Ta5Ru in C2/m, no. 12 was studied in r2SCAN meta-GGA, where its shortest Ta–neighbor distance in the first coordination shell equals 2.771 Å and its longest Ta–neighbour distance in the first coordination sphere equals 3.310 Å.